amorphous SiO$_2$ with 4.1 OH/nm², reaction [C2H3O2]* + Hf(NO3)4 → NO3* + [C2H3O2]Hf(NO3)3 at a full inhibitor layer of acetic acid (bound by AcOH + OH* → C2H3O2* + H2O; 3.4 per nm²), 1.45 nm² cell, gas at 10 Pa by transition-state theory on ωB97M-V//r2SCAN+rVV10 (remark: not checked against measurements; an unconfirmed saddle; one patch of a glass that a learned potential made; the slab has a lower form; with estimated vibrations) => common logarithm of the net per-site reaction rate in s⁻¹ at 150 °C, competition from other reactions ignored -9.0, common logarithm of the net per-site reaction rate in s⁻¹ at 250 °C, competition from other reactions ignored -6.7, common logarithm of the net per-site reaction rate in s⁻¹ at 350 °C, competition from other reactions ignored -6.2